ZrSe₂, Bi(Zr) in a sheet, 1 out of 12 | PBEsol | ΔE_sub 3.8 eV
α-cristobalite SiO2 (P41212) | LAK | computed VBM–CBM gap 5.8 eV [experiment: SiO2 (phase not stated): band gap 9.2 eV]